DFT results

With r2SCAN+rVV10, we obtain for C$_{14}$H$_{14}$CdN$_6$O$_3$S$_2$ in C2/c a conduction-band mass along the layers of 6.1 mₑ, an electron DOS effective mass of 7.0 mₑ, a N$_c$ at 300 K of 4.6e+20 per cm³, a splitting between the lowest and second-lowest conduction bands of 0.00 eV, a valence-band hole effective mass of 17 mₑ and a m$_h$* (∥ layers) of 12 mₑ.
Calculations on the yttrium gold bismuth selenide Y$_4$AuBiSe$_2$ in P2/m with r2SCAN+rVV10 yield a spectral reflectance R(λ) at 450 nm of 34 %, a spectral reflectance R(λ) at 550 nm of 32 %, a spectral reflectance R(λ) at 633 nm of 31 % and a spectral reflectance R(λ) at 650 nm of 32 %.
With r²SCAN, we obtain for Ag$_2$AuZn$_2$ intermetallic in C2/m an interband ε$_2$ at 0.5 eV of 91, an interband ε$_2$ at 0.75 eV of 45, an interband ε$_2$ at 1 eV of 25, an interband ε$_2$ at 1.25 eV of 18, an interband ε$_2$ at 1.5 eV of 13 and an interband ε$_2$ at 2 eV of 7.0.
Calculations on La$_3$Co$_4$Sn$_4$ intermetallic in I$\bar{4}$3m with r2SCAN+SOC yield a Co orbital magnetic moment (spin quantization axis along b) of 0.069 Bohr magnetons and a Co orbital magnetic moment (spin quantization axis along a) of 0.080 Bohr magnetons.